Fr2UTe4 (space group I4/mmm) | r²SCAN+rVV10 | 6d orbital population per U atom (occupied states) 2.9 | 5f orbital population per U atom (occupied states) 2.9 | uranium 5f band centre (filled states only, Fermi level at zero) -1.04 eV | 5s orbital population per Te atom (occupied states) 1.7 | tellurium 5s band centre (filled states only, Fermi level at zero) -10.27 eV | 5p orbital population per Te atom (occupied states) 4.4
BaBi4O6Cl2 (space group I4/mmm) | r²SCAN+rVV10 | 2p orbital population per O atom (occupied states) 5.0 | oxygen 2p band centre (filled states only, Fermi level at zero) -3.08 eV | 3p orbital population per Cl atom (occupied states) 5.5 | chlorine 3p band centre (filled states only, Fermi level at zero) -4.32 eV
Cu3Ag2Al2 (space group C2/m) | DFT (r2SCAN) | 3d orbital population per Cu atom (occupied states) 9.8 | copper 3d band centre (filled states only, Fermi level at zero) -3.41 eV | 4d orbital population per Ag atom (occupied states) 9.8 | silver 4d band centre (filled states only, Fermi level at zero) -5.62 eV | 3p orbital population per Al atom (occupied states) 2.7 | aluminum 3p band centre (filled states only, Fermi level at zero) -3.95 eV
La2Pd6BAs (space group R-3m) | DFT (r2SCAN) | 2p orbital population per B atom (occupied states) 2.5 | boron 2p band centre (filled states only, Fermi level at zero) -4.42 eV | 4s orbital population per As atom (occupied states) 1.5 | arsenic 4s band centre (filled states only, Fermi level at zero) -11.79 eV | 4p orbital population per As atom (occupied states) 3.8 | arsenic 4p band centre (filled states only, Fermi level at zero) -3.66 eV
Ca2Ni4GaSi3 (space group P-4m2) | DFT (r2SCAN) | 3p orbital population per Si atom (occupied states) 3.3 | silicon 3p band centre (filled states only, Fermi level at zero) -3.32 eV
C6H4ClN3 (space group Fdd2) | r²SCAN+rVV10 | 2p orbital population per C atom (occupied states) 2.8 | VBM-referenced center of mass of the occupied C 2p partial DOS -4.69 eV | 1s orbital population per H atom (occupied states) 0.7 | VBM-referenced center of mass of the occupied H 1s partial DOS -5.64 eV | 2p orbital population per N atom (occupied states) 3.1 | VBM-referenced center of mass of the occupied N 2p partial DOS -4.74 eV
La2AgZn4Si3 (space group P-4m2) | DFT (r2SCAN) | 3d orbital population per Zn atom (occupied states) 9.9 | zinc 3d band centre (filled states only, Fermi level at zero) -7.96 eV | 3p orbital population per Si atom (occupied states) 3.6 | silicon 3p band centre (filled states only, Fermi level at zero) -3.23 eV
CeAuSn (space group P6_3mc) | DFT (r2SCAN) | 5s orbital population per Sn atom (occupied states) 1.4 | VBM-referenced center of mass of the occupied Sn 5s partial DOS -7.75 eV | 5p orbital population per Sn atom (occupied states) 3.0 | VBM-referenced center of mass of the occupied Sn 5p partial DOS -2.58 eV
Pr(NO3)3·6H2O (space group P-1) | r²SCAN+rVV10 | 2p orbital population per O atom (occupied states) 4.7 | VBM-referenced center of mass of the occupied O 2p partial DOS -3.20 eV
CsPaH2F8 (space group P-3) | DFT (r2SCAN) | 5p orbital population per Cs atom (occupied states) 6.0 | VBM-referenced center of mass of the occupied Cs 5p partial DOS -3.97 eV | 6d orbital population per Pa atom (occupied states) 1.3 | VBM-referenced center of mass of the occupied Pa 6d partial DOS -2.21 eV | 5f orbital population per Pa atom (occupied states) 1.4 | VBM-referenced center of mass of the occupied Pa 5f partial DOS -1.30 eV
La2Zn2Ge (space group C2/m) | DFT (r2SCAN) | 5d orbital population per La atom (occupied states) 2.5 | lanthanum 5d band centre (filled states only, Fermi level at zero) -1.86 eV | 4f orbital population per La atom (occupied states) 0.2 | lanthanum 4f band centre (filled states only, Fermi level at zero) -1.40 eV | 3d orbital population per Zn atom (occupied states) 9.9 | zinc 3d band centre (filled states only, Fermi level at zero) -7.38 eV
PtInSi (space group P4/nmm) | DFT (r2SCAN) | 3p orbital population per Si atom (occupied states) 2.6 | silicon 3p band centre (filled states only, Fermi level at zero) -4.44 eV
Y3Pt3Si2 (space group Pnma) | DFT (r2SCAN) | 4d orbital population per Y atom (occupied states) 2.0 | yttrium 4d band centre (filled states only, Fermi level at zero) -2.75 eV | 5d orbital population per Pt atom (occupied states) 8.9 | platinum 5d band centre (filled states only, Fermi level at zero) -4.12 eV | 3p orbital population per Si atom (occupied states) 3.0 | silicon 3p band centre (filled states only, Fermi level at zero) -3.92 eV
BaMnO(BO3) (space group Pnma) | r²SCAN+U | 2p orbital population per O atom (occupied states) 5.1 | VBM-referenced center of mass of the occupied O 2p partial DOS -3.38 eV
C4H11ClSi (space group Pna2_1) | r²SCAN+rVV10 | 3p orbital population per Si atom (occupied states) 1.9 | 2p orbital population per C atom (occupied states) 3.6 | VBM-referenced center of mass of the occupied C 2p partial DOS -3.09 eV | 1s orbital population per H atom (occupied states) 0.7 | VBM-referenced center of mass of the occupied H 1s partial DOS -4.93 eV | 3p orbital population per Cl atom (occupied states) 5.2
Ca2PuIr2 (space group Immm) | DFT (r2SCAN) | 6d orbital population per Pu atom (occupied states) 3.1 | plutonium 6d band centre (filled states only, Fermi level at zero) -2.46 eV | 5f orbital population per Pu atom (occupied states) 5.5 | plutonium 5f band centre (filled states only, Fermi level at zero) -1.16 eV | 5d orbital population per Ir atom (occupied states) 8.1 | iridium 5d band centre (filled states only, Fermi level at zero) -2.74 eV
Nd3Au3Bi4 (space group I-43d) | r²SCAN+rVV10 | 5d orbital population per Nd atom (occupied states) 2.2 | VBM-referenced center of mass of the occupied Nd 5d partial DOS -2.31 eV | 5d orbital population per Au atom (occupied states) 9.6 | VBM-referenced center of mass of the occupied Au 5d partial DOS -4.92 eV | 6s orbital population per Bi atom (occupied states) 1.7 | VBM-referenced center of mass of the occupied Bi 6s partial DOS -10.85 eV
Ra3RhO6 (space group C2/m) | DFT (r2SCAN) | 4d orbital population per Rh atom (occupied states) 6.4 | VBM-referenced center of mass of the occupied Rh 4d partial DOS -4.64 eV | 2p orbital population per O atom (occupied states) 5.1 | VBM-referenced center of mass of the occupied O 2p partial DOS -1.84 eV
Fe2Co3Ge (space group P-3m1) | DFT (r2SCAN) | 4p orbital population per Ge atom (occupied states) 3.4 | germanium 4p band centre (filled states only, Fermi level at zero) -5.00 eV
RhZnGe (space group P4/nmm) | DFT (r2SCAN) | 4p orbital population per Ge atom (occupied states) 2.6 | germanium 4p band centre (filled states only, Fermi level at zero) -3.76 eV
6H-perovskite Ba3EuRu2O9 | DFT (r2SCAN) | 4d orbital population per Ru atom (occupied states) 5.6 | ruthenium 4d band centre (filled states only, Fermi level at zero) -4.84 eV | 2p orbital population per O atom (occupied states) 4.9 | oxygen 2p band centre (filled states only, Fermi level at zero) -3.78 eV
La2AgAl3Ge4 (space group P-4m2) | DFT (r2SCAN) | 5d orbital population per La atom (occupied states) 2.0 | lanthanum 5d band centre (filled states only, Fermi level at zero) -3.08 eV | 4f orbital population per La atom (occupied states) 0.2 | lanthanum 4f band centre (filled states only, Fermi level at zero) -1.54 eV | 4d orbital population per Ag atom (occupied states) 9.7 | silver 4d band centre (filled states only, Fermi level at zero) -5.63 eV
ZrRu3B (space group Pm-3m) | DFT (r2SCAN) | 4d orbital population per Zr atom (occupied states) 2.7 | zirconium 4d band centre (filled states only, Fermi level at zero) -2.27 eV | 4d orbital population per Ru atom (occupied states) 7.2 | ruthenium 4d band centre (filled states only, Fermi level at zero) -2.43 eV | 2p orbital population per B atom (occupied states) 2.4 | boron 2p band centre (filled states only, Fermi level at zero) -4.21 eV
La3CoGa3 (space group C2/m) | DFT (r2SCAN) | 4s orbital population per Ga atom (occupied states) 1.2 | gallium 4s band centre (filled states only, Fermi level at zero) -6.14 eV | 4p orbital population per Ga atom (occupied states) 2.2 | gallium 4p band centre (filled states only, Fermi level at zero) -1.78 eV
Ba4YbMn3O12 (space group R-3m) | r²SCAN+U | 5p orbital population per Ba atom (occupied states) 5.9 | barium 5p band centre (filled states only, Fermi level at zero) -10.59 eV | 5d orbital population per Yb atom (occupied states) 1.5 | ytterbium 5d band centre (filled states only, Fermi level at zero) -2.82 eV | 4f orbital population per Yb atom (occupied states) 12.9 | ytterbium 4f band centre (filled states only, Fermi level at zero) -2.07 eV
ScAuGaAl (space group Pmmm) | DFT (r2SCAN) | 3d orbital population per Sc atom (occupied states) 2.1 | scandium 3d band centre (filled states only, Fermi level at zero) -2.10 eV | 5d orbital population per Au atom (occupied states) 9.5 | gold 5d band centre (filled states only, Fermi level at zero) -5.30 eV | 4s orbital population per Ga atom (occupied states) 1.2 | gallium 4s band centre (filled states only, Fermi level at zero) -6.45 eV
K2CaPbF6 (space group P2_1/c) | DFT (r2SCAN) | 3p orbital population per K atom (occupied states) 6.0 | VBM-referenced center of mass of the occupied K 3p partial DOS -11.18 eV | 6s orbital population per Pb atom (occupied states) 1.9 | VBM-referenced center of mass of the occupied Pb 6s partial DOS -4.40 eV | 6p orbital population per Pb atom (occupied states) 0.7 | VBM-referenced center of mass of the occupied Pb 6p partial DOS -3.21 eV
ScPd2InGa2 (space group P-3m1) | DFT (r2SCAN) | 3d orbital population per Sc atom (occupied states) 1.9 | scandium 3d band centre (filled states only, Fermi level at zero) -2.23 eV | 4d orbital population per Pd atom (occupied states) 9.3 | palladium 4d band centre (filled states only, Fermi level at zero) -3.52 eV | 5s orbital population per In atom (occupied states) 1.0 | indium 5s band centre (filled states only, Fermi level at zero) -6.19 eV
SrCa4Ag2 (space group P2_1/m) | DFT (r2SCAN) | 4d orbital population per Ag atom (occupied states) 9.9 | silver 4d band centre (filled states only, Fermi level at zero) -5.02 eV
CoNi3Pd4 (space group C2/m) | DFT (r2SCAN) | 3d orbital population per Co atom (occupied states) 7.6 | cobalt 3d band centre (filled states only, Fermi level at zero) -2.82 eV | 3d orbital population per Ni atom (occupied states) 8.7 | nickel 3d band centre (filled states only, Fermi level at zero) -1.98 eV | 4d orbital population per Pd atom (occupied states) 9.3 | palladium 4d band centre (filled states only, Fermi level at zero) -3.31 eV
Ti2Ta5 (space group I4/mmm) | DFT (r2SCAN) | 3d orbital population per Ti atom (occupied states) 2.9 | titanium 3d band centre (filled states only, Fermi level at zero) -1.10 eV | 5d orbital population per Ta atom (occupied states) 4.1 | tantalum 5d band centre (filled states only, Fermi level at zero) -1.71 eV
Rb2Hg2PdBr4Cl4 (space group C2/m) | r²SCAN+rVV10 | 4p orbital population per Rb atom (occupied states) 6.0 | VBM-referenced center of mass of the occupied Rb 4p partial DOS -9.48 eV | 5d orbital population per Hg atom (occupied states) 9.9 | VBM-referenced center of mass of the occupied Hg 5d partial DOS -6.22 eV | 4d orbital population per Pd atom (occupied states) 8.8 | VBM-referenced center of mass of the occupied Pd 4d partial DOS -1.51 eV